Computed values

Task: estimate the DFT-PBEsol result for rhombohedral LuAlO3 (R3c) (remark: doubtful: the cell isn't fully relaxed).
Answer: hole mass (harmonic mean over directions) 0.894 m_e